Computed values

| crystal | symmetry | functional | result |
|---|---|---|---|
| LiMnO<sub>4</sub>·3H<sub>2</sub>O | #186 | r²SCAN+rVV10 | electrons per atom (filled shells, Mn 3d) 4.7; band centre from the valence band top (filled shells, Mn 3d) -4.13 eV; electrons per atom (filled shells, O 2p) 4.8; band centre from the valence band top (filled shells, O 2p) -2.35 eV; electrons per atom (filled shells, H 1s) 0.3; band centre from the valence band top (filled shells, H 1s) -6.10 eV |
| PuIF | #129 | r²SCAN+rVV10 | plasma frequency 1.02 eV; rms Fermi velocity 1.11 ×10⁵ m/s; resistivity times mean free path 102 ×10⁻¹⁶ Ω m²; lowest plasma frequency 0.05 eV; highest plasma frequency 1.24 eV; resistivity times mean free path along best axis 68.8 ×10⁻¹⁶ Ω m² |
| (NH<sub>3</sub>OH)C<sub>3</sub>H<sub>2</sub>O<sub>2</sub>N<sub>9</sub> | #1 | r²SCAN+rVV10 | electrons per atom (filled shells, N 2p) 3.1; band centre from the valence band top (filled shells, N 2p) -5.52 eV |
| TlCsAsH | #156 | r²SCAN+rVV10 | quadrupole coupling size (H) 0.091 MHz; highest NQR line (H) 0.068 MHz |